At the HSE06-D3(BJ)//r2SCAN+rVV10 level, MoCl5 adsorbed on a full inhibitor layer of ethanol (bound by EtOH + OH* → C2H5O* + H2O; 3.4 per nm²) on a-SiO2 (4.1 OH/nm²) (in-plane cell area 1.45 nm²) (remark: not checked against measurements; one patch of a glass that a learned potential made; the slab has a lower form) shows a molecular E_ads, negative for exothermic adsorption of -0.81 eV.